{"compound": "Sc10Bi5Sb3Te2", "space_group": "Amm2", "method": "DFT (r2SCAN)", "mean bond length at the Sb site for 6-fold coordination [Å]": 2.961}
{"compound": "Mn4PSb2As", "space_group": "Pm", "method": "DFT-PBEsol", "mean bond length at the Sb site for 6-fold coordination [Å]": 2.568}
{"compound": "Sc6BiSb3Te2", "space_group": "C2", "method": "DFT (r2SCAN)", "mean bond length at the Sb site for 6-fold coordination [Å]": 2.927, "mean bond length at the Bi site for 6-fold coordination [Å]": 2.976}
{"compound": "Sc5BiSb3Te", "space_group": "Cmcm", "method": "DFT (r2SCAN)", "mean bond length at the Sb site for 6-fold coordination [Å]": 2.951}
{"compound": "YLuSb2O8", "space_group": "C2", "method": "hybrid DFT (HSE06)", "mean bond length at the Sb site for 6-fold coordination [Å]": 2.013}
{"compound": "Sn3Bi6Sb2As", "space_group": "C2/m", "method": "DFT (r2SCAN)", "mean bond length at the Sb site for 6-fold coordination [Å]": 3.164, "mean bond length at the As site for 6-fold coordination [Å]": 3.047}
{"compound": "Ge2Sb2Se5", "space_group": "Cm", "method": "DFT (r2SCAN)", "mean bond length at the Sb site for 6-fold coordination [Å]": 2.890}
{"compound": "In4Au8BiSb3", "space_group": "Fmm2", "method": "DFT (r2SCAN)", "mean bond length at the Sb site for 6-fold coordination [Å]": 2.868}
{"compound": "LaY5Sb3As3", "space_group": "Cm", "method": "DFT (r2SCAN)", "mean bond length at the Sb site for 6-fold coordination [Å]": 3.092, "mean bond length at the As site for 6-fold coordination [Å]": 2.997}
{"compound": "La8Bi2Sb3AsTe2", "space_group": "P-1", "method": "DFT (r2SCAN)", "mean bond length at the Sb site for 6-fold coordination [Å]": 3.255}
{"compound": "BiSbP2Te6", "space_group": "Cm", "method": "r2SCAN+D3(BJ)", "mean bond length at the Sb site for 6-fold coordination [Å]": 3.046, "mean bond length at the Bi site for 6-fold coordination [Å]": 3.119}
{"compound": "K2Li4SbAs", "space_group": "Pmm2", "method": "DFT-PBEsol", "mean bond length at the Sb site for 6-fold coordination [Å]": 2.770}
{"compound": "Ni2BiSbO8", "space_group": "Imm2", "method": "DFT (r2SCAN)", "mean bond length at the Sb site for 6-fold coordination [Å]": 1.990}
{"compound": "GeSbTe3", "space_group": "P21/m", "method": "r2SCAN+rVV10", "mean bond length at the Sb site for 6-fold coordination [Å]": 3.037}
{"compound": "Bi3SbSe4Cl4", "space_group": "Cm", "method": "rVV10", "mean bond length at the Sb site for 6-fold coordination [Å]": 2.936, "mean bond length at the Bi site for 6-fold coordination [Å]": 2.921}